Computed values

ordered Ge₀.₂₅Si₀.₇₅O₂ [Fmm2] by HSE06@PBE -> calculated E_g^dir 6.673 eV
nickel phosphorus triselenide [R3], (0001)-plane biaxial strain: +0.75% by LDA -> calculated VBM–CBM gap 0.35 eV; vs experimental value: unstrained NiPSe3 (C2/m): optical gap 1.2 eV
ZrTaCu₂ [Pmma] by PET-OMat-S (machine-learned potential) -> polycrystalline shear modulus in the Voigt-Reuss-Hill approximation 37.98 GPa, Young's modulus (Voigt–Reuss–Hill average) 104.6 GPa
cubic perovskite CsHgF₃ by PBE -> lowest Γ-point phonon frequency excluding acoustic modes (imaginary reported as negative) 56.17 cm^-1, ⟨ε_∞⟩ 3.219, long-wavelength refractive index n_∞ averaged over polarisation directions 1.794, birefringence Δn (n_e − n_o) 0.000
AsTaBr8 [P2/m], on the lattice of SbTaBr8 by PBE+D3(BJ) -> mean nearest-neighbour distance 2.521 angstrom, ⟨d⟩ from the As site to its 6 NNs 2.733 angstrom
ordered W₀.₅Mo₀.₅ [R3̄m] by PBEsol -> volume 15.9 Å³/atom
Sr₃Co₂O₅Cl₂ [I4/mmm], (001)-plane biaxial strain: +1% by PBEsol (remark: doubtful) -> magnetic moment 0.27 μB/atom
LiPdSn₂ [Fm3̄m] by PBEsol -> E_f -0.41 eV per atom